First-principles data

Q: What does rev-vdW-DF2//r2SCAN+rVV10 give for the reaction GaCl3(py)* + 3 H* (on O) → Ga vacancy holding 3 H + GaCl3(py)(g) (py = pyridine) at a top Ga atom (originally bonded to 3 O) on bare β-Ga2O3(010) (1.37 nm² cell) (remark: not checked against measurements; a state may be metastable; the surface is metastable, as it has a lower form)?
A: The etch product desorption energy is 2.55 eV.

Q: What does r2SCAN+rVV10 give for the reaction Al(hfac)2* + F* → AlF(hfac)2(g) at the added Al atom (originally bonded to 5 F) on α-AlF3(01-12) with an added AlF3 monomer (1.92 nm² cell) (remark: not checked against measurements; crowded by its periodic images)?
A: The etch product desorption energy is 4.01 eV.